According to r2SCAN, the (001) surface of MnCo8 (I4/mmm) (6.9 Å film) (remark: doubtful) has a spin polarisation of the electronic states near the Fermi level of -55.73 %.